## orthorhombic PbCoIrMn in Imm2, No. 44
GGA-PBEsol results
V/N: 15 Å³/atom